Calculated properties

| Formula | Space group | System | Theory | Result |
|---|---|---|---|---|
| monoclinic K₂IrO₄(001) | C2/m, no. 12 | film 17.4 angstroms in thickness | LDA | WF 3.10 eV |
| monoclinic NbW₃S₈ | Pm, no. 6 | - | rVV10 | density of states within about 0.4 eV of the Fermi energy 0.302 states/eV per atom; Voigt–Reuss–Hill shear modulus 36.80 GPa; E_Hill 91.36 GPa; ν_VRH 0.241 |